Calculated properties

Calculations on Be on Ga's site next to interstitial F in wurtzite GaN (P63mc) (charge -1, Cs symmetry) with r²SCAN yield a Be–F bond length at the defect of 1.546 Å and a total magnetic moment (spin contribution) of 1 μB. With optB88-vdW//rev-vdW-DF2, we obtain for the reaction HCOOH* → HCO* + OH* on Ru(0001) precovered with 1.9 (MeCp) per nm² (slab cell with a surface area of 1.59 nm²) (remark: the same calculation in rev-vdW-DF2 missed its lab check on clean surfaces' barriers; an adsorbed state may be short-lived) a reverse activation barrier from the separately adsorbed products of 0.92 eV. Calculations on a shorted capacitor of wurtzite Al0.67Sc0.33N (0001) between Mo(110) electrodes (8 cation planes thick, ordered alloy with zigzag chains of the rarer cation, bcc Mo strained to fit the film, single domain, with Ti in place of the metal of the electrode's first plane at its top interface, polarized away from the top interface, planes counted from the interface that the polarization points away from) with r2SCAN+rVV10 (remark: not checked against measurements) yield a polar cation–anion off-centring along the film normal in cation layer 1 of 0.61 Å, a polar cation–anion off-centring along the film normal in cation layer 2 of 0.53 Å, a polar cation–anion off-centring along the film normal in cation layer 3 of 0.53 Å, a polar cation–anion off-centring along the film normal in cation layer 4 of 0.54 Å, a polar cation–anion off-centring along the film normal in cation layer 5 of 0.54 Å and a polar cation–anion off-centring along the film normal in cation layer 6 of 0.53 Å. With rev-vdW-DF2, we obtain for a bilayer of GaSe-type GaInSe2 (Se-Ga-In-Se from the bottom) on SnSe2 in AbC AbbA stacking (sites lettered from the bottom, anions in capitals, strained to a common lattice) (remark: not checked against measurements) a valence band edge Ev relative to the vacuum above the top surface of -6.059 eV and an energy of the conduction band bottom with the top-side vacuum level set to zero of -5.602 eV. With r2SCAN on HSE06 geometries, we obtain for a copper-for-gallium substitution in zinc-blende GaP (charge -1, spin 1/2, about C1 symmetry, nucleus: P with 1 Cu at 2.30 Å and 3 Ga at 2.34 to 2.36 Å, 2.3 Å from the atom with the most spin) a ∫(ρ↑ − ρ↓) dV over the atom's Voronoi cell of 0.199 electrons. Calculations on a Zn atom (neighbours O at 1.88, 1.91 and 2.01 Å; H at 1.93 Å; nearest metal In at 3.14 Å; 1.93 Å from the defect) at an O vacancy holding one H (charge +1; as H on metal; the missing O was bonded to 3 In and 1 Zn; nearest metals Zn at 2.0 Å, In at 2.1 Å, In at 2.2 Å, In at 2.8 Å and In at 3.5 Å) in amorphous InZnO_x (In/Zn = 2/1) with LAK on r2SCAN geometries (remark: such values missed their lab check; a learned potential made the glass; the sign means little, as η is near 1) yield a ⁶⁷Zn NMR quadrupolar coupling parameter C_Q of 34.4 MHz and a η (EFG) of 0.93. Calculations on an O atom (bonded to 3 In and 1 Zn; 3.13 Å from the defect) at interstitial H (charge +1; as a hydroxyl; nearest metals Ga at 2.3 Å, Zn at 2.5 Å, Ga at 2.7 Å, In at 2.7 Å and Ga at 3.0 Å) in amorphous InGaZnO_x (In/Ga/Zn molar ratio 3/2/1) with r²SCAN (remark: not checked against measurements; a learned potential made the glass; without the cell's charged background, about 0.2 eV higher per unit of positive charge; with the core hole its sign may differ) yield an O 1s BE shift (initial state only) vs. mean O BE of the defect-free film of 0.50 eV and an O 1s BE shift (initial state only, same atom, defective minus pristine) of 0.11 eV. With LAK on r2SCAN geometries, we obtain for Sb_Mg-doped MgZnO2 (Pmc21) at 6.25% site fraction, 1.3×10²¹ Sb/cm³ (long-range-ordered alloy, q = 0 dopant with periodic images, r2SCAN lattice of the undoped host, site point group m, no SOC) (remark: the same calculation in HSE06 missed its lab check; another form is close in energy, and other methods may prefer it; the Fermi level is uncertain) a Fermi energy referenced to the VBM of 3.882 eV and an optical band gap widening of 1.040 eV. With RPBE//rev-vdW-DF2, we obtain for CHCHCHCCH* dissociation into CHCCH* and C2H2* on the Co/Si-terminated CoSi2(110) surface a forward activation barrier from the adsorbed reactant of 1.80 eV. With r²SCAN, we obtain for one Ar atom captured by the Si monovacancy in Ni3Si (Pm-3m, cubic) (argon with 12 Ni in its first coordination shell) a closest Ar-Ni contact of 2.60 Å and a distance from Ar to the nearest ideal Si lattice site (vacant) of 0.00 Å. With r2SCAN-D4//ωB97X-D3(BJ), we obtain for the reactant complex of the gas-phase oxidative addition Ru(acac)2(CO) + CH3CH2I → Ru(C2H5)(acac)2I(CO) (singlet; acac: acetylacetonate) (remark: not checked against measurements) a relative enthalpy ΔH at 298 K (isolated reactants taken as zero) of -78.9 kJ/mol. With r2SCAN on HSE06 geometries, we obtain for the silicon-vacancy pair (Si(Al)–Vac(N)) in wurtzite AlN (charge +1, spin 1/2, about Cs symmetry, nucleus: Al with 4 N at 1.88 to 1.90 Å, 6.3 Å from the atom with the most spin, mean of 2 alike) (remark: the isotropic part lacks core polarization) a ²⁷Al isotropic hyperfine coupling constant of 13.1 MHz and a ²⁷Al dipolar hyperfine coupling b (A∥ = a_iso + 2b) of 1.32 MHz. With r²SCAN, we obtain for an In atom (bonded to 5 O and 1 H; to 6 O without the defect; 2.20 Å from the defect) at an O vacancy holding two H (charge 0; as two H on metals; the missing O was bonded to 2 In and 2 Ga; nearest metals Ga at 2.0 Å, Ga at 2.0 Å, In at 2.6 Å, In at 2.6 Å and Ga at 3.5 Å) in amorphous In-Ga oxide (In:Ga = 2:1) (remark: such values missed their lab check, which had only other elements; a learned potential made the glass) a QCC C_Q for In-115 of -233 MHz and a η (EFG) of 0.63. With transition-state theory with Eckart tunneling on ωB97M-V//ωB97X-D3(BJ), we obtain for the gas-phase abstraction Al(CH3CH(CH3)O)(CH3)2 + O → Al(CH3CH(CH2)O)(CH3)2 + OH (remark: in ωB97M-V at 300 °C it's limited by collisions, so only an upper bound; overstated, as the saddle lies below the reactants; the pair may be trapped as a complex) a base-10 logarithm of the limiting high-pressure rate constant k∞ in cm³ molecule⁻¹ s⁻¹ at 100 °C of -9.2, a base-10 logarithm of the limiting high-pressure rate constant k∞ in cm³ molecule⁻¹ s⁻¹ at 200 °C of -9.2, a base-10 logarithm of the limiting high-pressure rate constant k∞ in cm³ molecule⁻¹ s⁻¹ at 300 °C of -9.2 and a base-10 logarithm of the limiting high-pressure rate constant k∞ in cm³ molecule⁻¹ s⁻¹ at 400 °C of -9.1. With RPBE//r2SCAN+rVV10, we obtain for the reaction Cl* + SiMe3* → SiMe3Cl (ligand's removal by a reducing agent's fragment; following SiMe3Cl → SiMe3* + Cl*; the grafted Si is bonded to one Rh of the surface) on bare Rh(111) (0.99 nm² cell) (remark: not checked against measurements; its electronic state is in doubt; r2SCAN+rVV10's magnetism here may be an artefact) an energy change of reaction, final state = separated products of -0.05 eV, a ΔEr to the adsorbed product state, prior to desorption of 0.35 eV and an E_des of the gaseous product of -0.40 eV. Calculations on an S atom (bonded to H and C, and to Ge of the surface) of intact adsorbed MeSH on clean (100) surface of germanium with p(2×2) ordering of buckled dimers (coverage = 0.78/nm2) with PBEsol ΔSCF on r2SCAN+rVV10 geometries (remark: its lab check passed, but had no case like this; less sure, as electrons probably drifted into a level that the hole pulls down) yield a S 2p3/2 binding energy (referenced to the vacuum level of the adsorbate-free surface, calibrated to one measured line) of 168.92 eV. Calculations on a surface Zn atom (bonded to O and 2 F, and to N of the adsorbate; 0.1 Å below the adsorbate-free surface's top heavy atom) beside intact adsorbed SiMe3(NMe2) on fluorinated wurtzite-phase ZnO(10-10) carrying 11.9 F/nm² (coverage = 0.75/nm2) with HSE06 ΔSCF on r2SCAN+rVV10 geometries (remark: its lab check passed, but had no case like this; the surface is metastable, as it has a lower form; a bond of the surface opens) yield a Zn 2p3/2 BE shift from the substrate signal of 0.61 eV. With DD-PBE0 on HSE06 geometries, we obtain for C on O's site next to Fe on Ga's site in beta-Ga2O3 (C2/m) (charge +1, spin 2, on the Ga site with 6 O at a mean 2.00 Å and the O site with 3 Ga at a mean 1.87 Å, about Cs symmetry, nucleus: Ga with 4 O at 1.83 to 1.86 Å, 3.35 Å from the atom with the most spin, mean of 2 alike) (remark: may be spin-contaminated; the isotropic part lacks core polarization) an A_iso(⁶⁹Ga) of 8.22 MHz and an axial hyperfine coupling constant b of ⁶⁹Ga (with A∥ = a + 2b) of 0.95 MHz. With HSE06 on r2SCAN geometries, we obtain for a Zn atom (bonded to 4 O at 1.96 to 2.17 Å) in amorphous In-Ga-Zn oxide (In:Ga:Zn = 1:2:1) (defect-free, quenched sample 5) (remark: such values missed their lab check; a learned potential made the glass) a ⁶⁷Zn NMR quadrupolar coupling parameter C_Q of -21.8 MHz. Calculations on randomly distributed substitutional Cu on Ni sites in NiAl (Pm-3m, cubic) (6.1 defects per 100 lattice sites, i.e. 12% of the Ni sublattice, static lattice, directionally averaged) with PBEsol + Kubo-Greenwood yield a residual resistivity ρ0 of 3.8 uOhm cm and a residual resistivity per unit defect concentration of 0.62 μΩ cm per % of sites. With rev-vdW-DF2, we obtain for the band of the antisymmetric C-H stretch of CH3 bonded to N (the highest in wavenumber of 3 such; one mode per cell) at the reacting site before the step O-H* + (O)2Hf(NEtMe)2* → (O)3Hf(NEtMe)* + HNEtMe (earlier: Hf(NEtMe)4 binds at O-H and loses NEtMe as HNEtMe, then the grafted group loses NEtMe as HNEtMe to another O-H) on amorphous SiO2 with 4.1 OH per nm² (1.5 nm² cell) (remark: not checked against measurements; one small patch, and a learned potential made the glass) an IIR per cell (E ⊥ surface) of 1.7 km/mol. Calculations on a slab model of the antipolar orthorhombic Pbca Hf0.5Zr0.5O2 (001) surface (free-standing, 6 cation layers) (indexed on a 10.0 × 5.2 × 5.1 Å cell, Hf and Zr in alternate planes, bare, doped with 2 N for O and 1 O vacancy per 53 Å² cell, dopants in the second cation layer) with one-shot HSE06 on r2SCAN+rVV10 orbitals and geometries (remark: not checked against measurements; includes a lasting rearrangement of the host; includes a move of the O vacancy to the surface; the k-mesh can miss a band edge) yield an ionization energy of the surface near the dopants of 7.99 eV, an ionisation potential of the surface furthest from the dopants of 7.40 eV, an electron affinity of the surface near the dopants of 3.30 eV, an EEA at the face opposite the dopant side of 2.72 eV and a theoretical energy gap (counting any surface states) of 4.69 eV. Calculations on the reaction Mo(N(CH3)2)4* + H* → Mo(N(CH3)2)3* + HN(CH3)2* on Si-terminated hexagonal MoSi2(10-11) with harmonic transition-state theory on RPBE//rev-vdW-DF2 (remark: only an estimate, as no saddle converged; further bonds break past the saddle) yield a 200 °C forward rate constant per site at unit coverages, log10(k/s⁻¹) of 5.9, a 300 °C forward rate constant per site at unit coverages, log10(k/s⁻¹) of 7.5, a 400 °C forward rate constant per site at unit coverages, log10(k/s⁻¹) of 8.7 and a log10 of the reverse rate constant in s⁻¹ at 300 °C, per site at unit coverages of -6.3. Calculations on SiH3Cl adsorbed on Si-terminated C54-TiSi2(111) precovered with 1.7 C6H6 per nm² (1.82 nm² cell) with optB88-vdW//rev-vdW-DF2 (remark: the same calculation in rev-vdW-DF2 missed its lab check on clean surfaces; a pose with a barely broken bond is lower; an adsorbed state may be short-lived) yield an Ead (negative = bound) of -0.52 eV. Calculations on F on N's site with added H near the interface of Si3N4 on the polar faces of GaN (at a depth of 1.2 Å in GaN, measured from interface 1 between its Ga face (0001) and Si3N4) with HISS (remark: one site in one model; a metastable level in HSE06; includes a wider rearrangement of the stack; its rebonding leaves an atom further out short of a bond; the same calculation in HSE06 missed its lab check) yield an Et − Ev (0/-1), GaN of 3.64 eV. Calculations on a single N atom inserted into amorphous Ta50Si20N30 (in one cell, at the highest saddle of the easiest endless path, with nearby atoms Si 1.69, Ta 1.98, Ta 2.05 Å away) with r²SCAN (remark: a learned potential made the glass) yield a Bader charge on N of -1.80 e, an approximate partial atomic volume of nitrogen of 9.3 Å^3 and a max. host atom displacement (Si moves most) of 0.59 Å. With DD-r2SCAN, we obtain for In on Hf's site next to interstitial Cu in monoclinic HfO2 (P21/c) (in its lowest form at each charge) (remark: not checked against measurements) an E(+/0) - E_VBM of 3.43 eV, a pressure coefficient of ε(+1/0) − EV of -3 meV/GPa and a ∂(E_CBM − ε(+1/0))/∂P of 10 meV/GPa. Calculations on SiH2Cl2 adsorbed on Si-terminated TaSi2(10-12) precovered with 7.9 CH3O per nm² (1.53 nm² cell) with rev-vdW-DF2 (remark: this method missed its lab check on clean surfaces; the surface itself rearranges; the layer rearranges into a lower form than its reference; an adsorbed state may be short-lived; it may split as it lands; the layer has a lower arrangement that the search missed; the search may have missed a lower arrangement of the layer; may include a further rebuilding of the surface; it binds differently on the clean surface) yield an adsorption energy relative to that on the clean surface (positive = destabilized) of 0.55 eV. With r2SCAN on HSE06 geometries, we obtain for the gold-gallium pair (Au(Si)–Ga(Si)) in c-Si (charge 0, spin 1, about C3v symmetry, nucleus: Si with 3 Si at 2.34 to 2.37 Å and 1 Ga at 2.39 Å, 4.01 Å from the atom with the most spin, mean of 3 alike) (remark: the ground state is unsure) a ∫(ρ↑ − ρ↓) dV over the atom's Voronoi cell of 0.028 electrons. Calculations on an O atom (bonded to Ru; one of 2 alike) of intact adsorbed RuO4 on clean anatase TiO2(101) surface (coverage = 0.86/nm2) with r2SCAN ΔSCF on r2SCAN+rVV10 geometries (remark: not checked against measurements) yield an initial-state term of ΔEB(O 1s) relative to O attached to Ru in RuO4 gas of 0.82 eV. Calculations on an adsorbed rhodium cluster of 6 atoms on clean monoclinic WO3(001) (before reaction with the surface) with HSE06+D3(BJ)//r2SCAN+rVV10 (remark: the same calculation in r2SCAN+rVV10 missed its lab check; may include a change of the surface itself; the program warned about an electronic state; the flat form isn't level) yield an energy difference between heaped or upright and flat-lying structures (former minus latter) of -2.30 eV. Calculations on the reaction Mo((CH3)3CN)2* → Mo((CH3)3CN)* + (CH3)3CN* on Mo/N-terminated β-Mo2N(001) with rev-vdW-DF2 (remark: this method puts whole depositions too far uphill; the program warned about an electronic state) yield a ΔE_rxn (species adsorbed separately) of 1.20 eV.